Simulation summary

compound  symmetry  system  functional  remark  dipolar hyperfine constant T for ⁴⁷Ti (A∥ = a_iso + 2T) [MHz]
polar orthorhombic HfO2  Pca2_1  F_O-Ti_Hf, charge +2, spin 1/2, on the O site with 3 Hf at a mean 2.10 Å, about C1 symmetry, nucleus: Ti with 6 O at 1.88 to 2.10 Å and 1 F at 2.47 Å, part of the defect, 2.1 Å from the atom with the most spin  r2SCAN on HSE06 geometries  transition-metal guests' couplings missed their lab check; the electron may be partly the host's own; the orbital term is left out, and may be large; in a test radical the isotropic part was over 25% off the all-electron value  0.18
GaP  -  Ti_Ga, charge 0, spin 1/2, about D2 symmetry, nucleus: Ti with 4 P at 2.42 to 2.43 Å, part of the defect and with the most spin  r2SCAN on HSE06 geometries  transition-metal guests' couplings missed their lab check; the orbital term is left out, and may be large; in a test radical the isotropic part was over 25% off the all-electron value  11.0